crystal & symmetry & system & method & remark & result \\
\hline
MgNa2Se2 & Ibam & -2.4% uniaxial strain along [001] & PET-OMat-S (machine-learned potential) & - & energy relative to the unstrained cell 1.311 meV/atom; uniaxial stress, positive in tension -0.674 GPa \\
hexagonal lanthanum oxide & - & +3% biaxial strain in the (0001) plane, other dimensions held & PET-OMat-S+D3(BJ) (machine-learned potential) & - & energy relative to the unstrained cell 27.45 meV/atom; mean in-plane stress, positive in tension 8.410 GPa \\
tetragonal hafnium oxide & - & +1.6% uniaxial strain along [100] & LDA & - & energy relative to the unstrained cell 2.080 meV/atom; uniaxial stress, positive in tension 4.223 GPa \\
CdAu2Pt4Li & Pmmm & +2.4% biaxial strain in the (001) plane & PBE & doubtful & energy relative to the unstrained cell 9.389 meV/atom \\
GaIn7 & Cmmm & +0.75% uniaxial strain along [100] & PET-OMat-S (machine-learned potential) & - & energy relative to the unstrained cell -0.013 meV/atom; uniaxial stress, positive in tension -0.092 GPa \\
Sc8P3I3 & C2/m & -1.5% uniaxial strain along [001] & SevenNet-0 (machine-learned potential) & - & energy relative to the unstrained cell 0.968 meV/atom; uniaxial stress, positive in tension -0.863 GPa \\
Ge4Se3Te & Pm & -1.2% biaxial strain in the (001) plane & LDA & doubtful: it relaxed to a cell whose proportions differ from the given one's by over 8% & energy relative to the unstrained cell 2.420 meV/atom; mean in-plane stress, positive in tension -1.273 GPa \\
Ti2CaBaO6 & P4/mmm & +1% uniaxial strain along [001] & r2SCAN+SOC & - & energy relative to the unstrained cell 1.034 meV/atom; uniaxial stress, positive in tension 2.714 GPa \\